DFT results

## HgAg2SiSe2S2 (C2)
r2SCAN+rVV10 results
formation energy: -0.35 eV/atom